First-principles data

Task: estimate the HSE06 hybrid DFT result for Li₃Ba₂USe₆ [C2/m].
Answer: calculated band gap 2.2 eV

Task: estimate the r2SCAN meta-GGA result for LaCe₂Pd₂Cu₂Si₄ [Immm].
Answer: mean Bader charge (La) 1.56 e, mean Bader charge (Ce) 1.58 e, mean Bader charge (Pd) -1.12 e, mean Bader charge (Cu) -0.35 e and mean Bader charge (Si) -0.45 e

Q: What does HSE06 hybrid DFT give for CaCe₂S₂F₄ [I4/mmm]?
A: The calculated band gap is 2.2 eV.

Q: What does r²SCAN+rVV10 shifted to the HSE06 gap give for ordered Hg₀.₅Cd₀.₅Te [Pbcn]?
A: The refractive index at 589 nm (along a) is 3.67, the refractive index at 589 nm (along b) is 3.09 and the refractive index at 589 nm (along c) is 3.68.

Task: estimate the r²SCAN+U result for SrUTaO₆ [P3̄1c].
Answer: magnetisation 0.083 T

Q: What does r2SCAN meta-GGA give for γ-Nb₄N₃?
A: The unscreened plasma energy of free electrons is 5.51 eV, the least unscreened plasma energy over polarisations is 4.38 eV, the lowest plasmon is 17.16 eV, the plasmonic quality −ε1/ε2 at 633 nm is 0.22, the sunlight absorbed by an opaque piece is 37 % and the daylight through a 10 nm film is 16 %.

Q: What does r2SCAN meta-GGA give for LaNi₆As₄ [P6̄m2]?
A: The permittivity at 633 nm (ε1) is 2.6 and the permittivity at 633 nm (ε2) is 16.

Task: estimate the r2SCAN meta-GGA result for ordered MnGa₀.₅Al₀.₅ [Pmmm].
Answer: electrons per atom (filled shells, Mn 3d) 5.8, band centre from the Fermi level (filled shells, Mn 3d) -2.47 eV, electrons per atom (filled shells, Ga 4s) 1.1, band centre from the Fermi level (filled shells, Ga 4s) -7.24 eV, electrons per atom (filled shells, Ga 4p) 2.6 and band centre from the Fermi level (filled shells, Ga 4p) -3.78 eV

Task: estimate the r2SCAN meta-GGA result for Sc2Pt2In3Ga [Cm].
Answer: electrons per atom (filled shells, In 5p) 2.3, band centre from the Fermi level (filled shells, In 5p) -3.30 eV, electrons per atom (filled shells, Ga 4s) 1.1, band centre from the Fermi level (filled shells, Ga 4s) -7.05 eV, electrons per atom (filled shells, Ga 4p) 2.4 and band centre from the Fermi level (filled shells, Ga 4p) -3.46 eV

Q: What does r²SCAN+U give for CrTiO4 [C2/m]?
A: The bulk over shear modulus is 2.69, the longitudinal sound speed is 8.55 km/s, the transverse sound speed is 4.26 km/s, the mean sound speed is 4.78 km/s, the Debye temperature is 631 K and the minimum lattice thermal conductivity is 1.9 W/(m K).

Task: estimate the r²SCAN+rVV10 result for CuIn₂Se₂S₂ [C2].
Answer: resistivity times mean free path along worst axis 32.4 ×10⁻¹⁶ Ω m² and spin polarisation of current -30 %

Q: What does r2SCAN meta-GGA give for BaIn₇Sn₅ [Imm2]?
A: The mean Bader basin volume (Ba) is 30.9 Å³, the mean Bader basin volume (In) is 28.3 Å³ and the mean Bader basin volume (Sn) is 30.3 Å³.